With DFT (r2SCAN), we obtain for Mo₃RbS₃ (No. 176) a principal plasma energy ratio ħω_p,mid/ħω_p,max of 0.01, a ⟨ε2^inter⟩ (λ = 800–2500 nm) of 0.1, a mean absorption cross section per unit volume of a small sphere in water at wavelengths from 700 to 1350 nm of 0.9 μm² per μm³ and a mean absorption cross section per unit volume of a small sphere in water at wavelengths from 400 to 700 nm of 4.8 μm² per μm³. With r2SCAN+rVV10, we obtain for Ac₂CaTe₄ (No. 122) a formation energy of -1.91 eV/atom. With at 0 K, r2SCAN+rVV10, we obtain for BaBrCl (No. 216) a largest component of the clamped Pockels tensor of 0.61 pm/V, a highest clamped EO figure of merit n³r of 3.1 pm/V and a constant-strain n³r normalised by the permittivity along the field for the most favourable direction of 0.43 pm/V. Calculations on Hf3NbTc2Ge3 (Amm2) with linear response in r2SCAN yield an electron-phonon coupling constant λ (r2SCAN) of 0.73.